Simulation summary

We ran r2SCAN+rVV10 on an initially pristine (10-10) surface of β-Si3N4 in which 3.0 nitrogen atoms per nm² have each been exchanged for 3 Cl (surface unit cell of 1.32 nm²) (remark: a rebuilt layer, which a real surface needn't reach; this coverage is unstable against its neighbours, or a lower structure was missed) and found that its mean QTAIM (Bader) atomic charge of added Cl bonded to 1 Si is -0.78 e and its mean Cl-Si bond distance for added Cl coordinated to 1 Si is 2.030 Å.
We ran r2SCAN+rVV10 on initially bare monoclinic HfO2(-111), after adsorbing 0.8 HF per nm² (1.31 nm² cell) (remark: a rebuilt layer, which a real surface needn't reach) and found that its mean QTAIM (Bader) atomic charge of added H bonded to 1 O is 0.57 e and its mean H-O bond distance for added H coordinated to 1 O is 0.964 Å.
When the initially bare anatase TiO2(101) surface at an adsorbed HBr coverage of 2.6 nm⁻² (surface unit cell of 1.16 nm²) is calculated with r2SCAN+rVV10, the mean QTAIM (Bader) atomic charge of added H bonded to 1 O is 0.63 e and the mean H-O bond distance for added H coordinated to 1 O is 0.968 Å.
When HCl adsorbed on clean Si(100)-p(2×2) with tilted dimers, 6.8 molecules nm⁻² (surface unit cell of 1.18 nm²) is calculated with r2SCAN+rVV10 (remark: a rebuilt layer, which a real surface needn't reach), the mean QTAIM (Bader) atomic charge of added H bonded to 1 Si is -0.65 e and the mean H-Si bond distance for added H coordinated to 1 Si is 1.484 Å.
When the HF/α-Al2O3(0001) adsorption system (0.7 molecules nm⁻², initially clean surface) (surface unit cell of 1.37 nm²) is calculated with r2SCAN+rVV10, the mean QTAIM (Bader) atomic charge of added F bonded to 1 Al is -0.89 e and the mean F-Al bond distance for added F coordinated to 1 Al is 1.659 Å.
We ran r2SCAN+rVV10 on OH-terminated amorphous SiO2 (restructured, HCl uptake of 5.5 molecules nm⁻²) (surface unit cell of 1.45 nm²) (remark: a rebuilt layer, which a real surface needn't reach; one patch of a glass that a learned potential made) and found that its mean QTAIM (Bader) atomic charge of added H bonded to 1 O is 0.65 e and its mean H-O bond distance for added H coordinated to 1 O is 0.998 Å.
We ran r2SCAN+rVV10 on Cu(110) + 1.4 S/nm² (adsorbed on the bare surface) (surface unit cell of 0.72 nm²) and found that its mean QTAIM (Bader) atomic charge of added S bonded to 5 Cu is -0.76 e and its mean S-Cu bond distance for added S coordinated to 5 Cu is 2.362 Å.
When Al(100) + 3.1 O/nm² (adsorbed on the bare surface) (surface unit cell of 1.27 nm²) is calculated with r2SCAN+rVV10 (remark: a rebuilt layer, which a real surface needn't reach), the mean QTAIM (Bader) atomic charge of added O bonded to 3 Al is -1.82 e and the mean O-Al bond distance for added O coordinated to 3 Al is 1.844 Å.
We ran r2SCAN+rVV10 on initially bare bixbyite In2O3(111), after adsorbing 0.6 HCl per nm² (1.78 nm² cell) and found that its mean QTAIM (Bader) atomic charge of added Cl bonded to 2 In is -0.69 e and its mean Cl-In bond distance for added Cl coordinated to 2 In is 2.731 Å.